First-principles data

r2SCAN+rVV10 on r2SCAN geometries gives an extra Al atom in amorphous TiO2 (Fermi level at mid-gap) (remark: not checked against measurements; a learned potential made the glass) a thermodynamically stable charge state of 3 e.

r2SCAN gives substitutional Li on the Si site (Li_{Si}) in beta-Si3N4 (charge -3) a Li self-force constant along the softest principal axis of 7.5 eV/Å², an on-site force constant of Li along the intermediate principal axis of 8.7 eV/Å² and a Li self-force constant along the stiffest principal axis of 10.0 eV/Å².

r2SCAN on HSE06 geometries gives a vacancy of O next to a vacancy of O in Si2N2O [Cmc21] (charge +1, spin 1/2, about Cs symmetry, nucleus: Si with 1 O at 1.63 Å and 3 N at 1.71 to 1.76 Å, 2.94 Å from the atom with the most spin, mean of 2 alike) (remark: this charge is never the stable one) a local spin population from Voronoi analysis of 0.004 electrons.

HSE06 predicts that Rh on C's site in 4H-SiC [P63mc] (on the 2a site with 4 Si neighbours at a mean 1.89 Å) has a maximum stable charge state of 1 e and a lowest thermodynamically stable charge state of -1 e.

rev-vdW-DF2 predicts that solid Al(C9H19N2)2Cl (C9H19N2 has SMILES CCC(=NC(C)C)[N-]C(C)C) (molecular crystal, space group C2/c, 2 formula units per primitive cell) (remark: this method missed its lab check on differences between like compounds; this functional's sublimation energies depend on the pseudopotentials) has an electronic sublimation energy (no vibrational corrections) of 135.5 kJ/mol, a latent heat of sublimation at 298 K, estimated by subtracting 2RT from the static energy of 130.5 kJ/mol, a static sublimation energy without molecular relaxation of 140.4 kJ/mol and a single-molecule energy change on optimisation in vacuo from the solid-state geometry of -4.9 kJ/mol.

scalar-relativistic r2SCAN gives an isolated pair of neutral P and Ga atoms (lowest electronic state found, spin-unrestricted) a ⟨S**2⟩ at r = 0.5 Å of 0.00, a ⟨S**2⟩ at r = 0.6 Å of 0.00, a ⟨S**2⟩ at r = 0.7 Å of 0.00, a ⟨S**2⟩ at r = 0.8 Å of 0.00, a ⟨S**2⟩ at r = 0.9 Å of 0.00 and a ⟨S**2⟩ at r = 1 Å of 0.00.

HSE06 predicts that substitutional Hg on the Si site (Hg_{Si}) in alpha-quartz SiO2 (net spin 0 μB at charge 0 and 1 μB at charge -1, in a metastable form at charge -1) (remark: a lower electronic state was found; such values missed their lab check) has a reorganization energy in charge state 0, from the optimized geometry of charge state -1 of 2.06 eV and a reorganization energy in charge state -1, from the optimized geometry of charge state 0 of 4.76 eV.

r2SCAN+SOC gives PbTaS2 [P63/mmc] (r2SCAN structure) an areal ballistic conductance for transport normal to the (0001) plane of 0.140 ×10¹⁵ S/m², an areal ballistic conductance for transport normal to the (10-10) plane of 0.408 ×10¹⁵ S/m², an areal ballistic conductance for transport normal to the (11-20) plane of 0.390 ×10¹⁵ S/m² and an areal ballistic conductance for transport normal to the (10-11) plane of 0.411 ×10¹⁵ S/m².

r2SCAN+rVV10 gives In2/Cu(100) (lowest flat-lying form) a shortest In-In distance in the cluster of 3.52 Å, a minimum distance to surface Cu atoms of 2.67 Å, a total Bader charge of the cluster of 0.56 e, a net spin magnetization of the cluster by Hirshfeld partitioning of 0.0 μB and an energy to detach the cluster from the support with its shape held frozen (positive if bound) of 5.07 eV.

HSE06//r2SCAN+rVV10 gives the removal of one surface atom as NH3(g) on initially clean GaN(10-10) with 9.1 adsorbed HCl molecules per nm² (0.99 nm² cell) (remark: not checked against measurements; a rebuilt layer, which a real surface needn't reach; an upper bound) a removal energy at the easiest site found, with any ligands taken from the surface of 0.57 eV.

binary-encounter-Bethe (BEB) theory on Hartree-Fock orbitals with an ωB97M-V threshold gives gaseous SnF(NH2)3 (name: triamidofluorotin) (remark: not checked against measurements) an electron collisional ionisation rate coefficient in a Maxwellian plasma with kT_e = 2 eV of 2.3e-16 m³/s, an electron collisional ionisation rate coefficient in a Maxwellian plasma with kT_e = 3 eV of 2e-15 m³/s, an electron collisional ionisation rate coefficient in a Maxwellian plasma with kT_e = 5 eV of 1.3e-14 m³/s and an electron collisional ionisation rate coefficient in a Maxwellian plasma with kT_e = 10 eV of 7.3e-14 m³/s.

r2SCAN on r2SCAN+rVV10 geometries gives reacted AsH3 (split into AsH (on Ni and Si) and 2 × H (on Si)) on clean NiSi(010) slab (Miller indices referred to the Pnma cell with b shortest) (coverage 0.89 per nm²) (remark: the thin slab distorts; the surface is metastable, as it has a lower form; other products may be lower) a work function with the adsorbate present of 4.67 eV.

ωB97M-V//ωB97X-D3(BJ) gives gaseous SiMePh (name: methyl(phenyl)silicon) (remark: not checked against measurements) an adiabatic ionization potential of 7.45 eV.

a collision-limit estimate on PBE0-D3(BJ) predicts that the gas-phase reaction La(OEt)3 → La(OEt)2 + OEt (remark: not checked against measurements) has a log10 of the upper limit to the high-pressure-limit rate constant (s⁻¹) at 200 °C of -28.1, a log10 of the upper limit to the high-pressure-limit rate constant (s⁻¹) at 300 °C of -19.8 and a log10 of the upper limit to the high-pressure-limit rate constant (s⁻¹) at 400 °C of -14.0.

r2SCAN predicts that W at a substitutional site (W_{C}) in diamond (C) has a W–C nearest-neighbour bond length for charge +2 of 1.82 Å, an off-centre displacement of the W atom at charge +2 of 0.53 Å, a W–C nearest-neighbour bond length for charge +1 of 1.85 Å, an off-centre displacement of the W atom at charge +1 of 0.08 Å, a W–C nearest-neighbour bond length for charge 0 of 1.86 Å and an off-centre displacement of the W atom at charge 0 of 0.02 Å.

r2SCAN-D4/SMD//B3LYP-D4 predicts that Si–O hydrolysis (cluster: Si(OSiH3)F2-OSiH3, model for: SiO2, reagent and solvent: water) (3 further explicit waters, in pure water, associative path) (remark: this method missed its lab check) has a largest free energy barrier at 25 °C measured from the reactants or any preceding minimum of 41.7 kJ/mol and a log₁₀(k_TST/s⁻¹) per bond (pure H₂O, 25 °C) of 5.5.

LC-ωPBE-D3(BJ)/SMD//B3LYP-D4 gives the aqueous cleavage of the Ge-S bond of Ge(OH)3-SGeH3 (a cluster model of sulfur-passivated germanium) by HF with H3O⁺ (3 further explicit waters, etchant at 1 mol/L, its parts already together, associative path) (remark: this method missed its lab check; the change with temperature is unreliable) a log10 k (Eyring, per bond, k in s⁻¹, 80 °C, 1 M preassociated etchant) of 0.6.

HSE06 on r2SCAN geometries gives an In atom (bonded to 6 O at 2.10 to 2.40 Å) in a-InGaZnO4 at a low density of 5.53 g/cm³ (defect-free, quenched sample 3) (remark: such values missed their lab check, which had only other elements; a learned potential made the glass) a nuclear quadrupole interaction constant C_Q(¹¹⁵In) of 189 MHz.

r2SCAN+rVV10 gives a free-standing ZrO2 slab (parent phase: non-polar orthorhombic Pbcn, orientation: (001), cation layers: 5) (indexed on a 5.0 × 5.6 × 5.2 Å cell, bare) (remark: not checked against measurements; the Pbcn crystal isn't quite a minimum; the k-mesh can miss a band edge) an EA (bulk band edge, higher-vacuum-level surface) of 3.09 eV and a depth of the bulk conduction band minimum below vacuum on the lower-vacuum-level side of 1.94 eV.

rev-vdW-DF2//r2SCAN+rVV10 predicts that the removal of one surface atom as GaF(g) on initially clean GaAs(110) with 6.7 adsorbed HF molecules per nm² (1.35 nm² cell) (remark: not checked against measurements; an upper bound) has a removal energy at the easiest site found, with any ligands taken from the surface of 2.32 eV.

r2SCAN+rVV10 predicts that an isolated Al adatom on free-standing graphene containing a Stone-Wales defect (where it lands, in a periodic sheet of 72 atoms) has a work function on the side with the atom of 4.21 eV.

r2SCAN+rVV10 on rescaled rev-vdW-DF2 geometries predicts that one Rh atom filling a single Al vacancy 2.1 Å beneath the Al/Ni-terminated (110) facet of NiAl (remark: the same calculation in rev-vdW-DF2 missed its lab check on pure metals) has a Rh_Al defect formation energy with chemical potentials from solid Rh and solid Al of 1.36 eV and a segregation energy E_seg with respect to the same type of site at a depth of 4.2 Å (negative if this site is favoured) of 0.05 eV.

ωB97M-V//r2SCAN+rVV10 gives the reaction O-H* + AlMe2(OiPr) → O-AlMe(OiPr)* + CH4 (AlMe2(OiPr) = isopropoxodimethylaluminium) at a full inhibitor layer of aniline (bound by aniline + OH* → C6H6N* + H2O; 4.5 per nm²) on OH-terminated amorphous Al2O3 (7.2 OH nm⁻²) (1.11 nm² cell) (remark: not checked against measurements; one patch of a glass that a learned potential made; the slab has a lower form) a transition-state energy relative to the separated reactants of 0.53 eV, an activation barrier from the adsorbed state of 1.14 eV, a transition-state energy difference between the inhibited and uninhibited surfaces (inhibited − uninhibited, each at its best site) of 2.26 eV and an overall reaction energy, separated reactants to separated products of -1.53 eV.

r2SCAN+rVV10 gives a slab model of the orthorhombic Pca21 Hf0.5Zr0.5O2 (111) surface (free-standing, 8 cation layers) (polar axis c, Hf and Zr in alternate planes, with 4 H2O taken up on each face per 45 Å² cell) (remark: not checked against measurements) an average bond length d_avg of O coordinated to 3 metal atoms at the surface with positive polarization charge of 2.11 Å, a mean net Bader charge of O coordinated to 3 metal atoms at the positive polar face of -1.32 e, an average bond length d_avg of O coordinated to 4 metal atoms at the surface with positive polarization charge of 2.19 Å, a mean net Bader charge of O coordinated to 4 metal atoms at the positive polar face of -1.34 e, an average cation–OH bond length for 1-fold coordinated OH on the positive polar surface of 2.14 Å and a mean q_Bader of OH bound to 1 cation (P+ surface) of -0.71 e.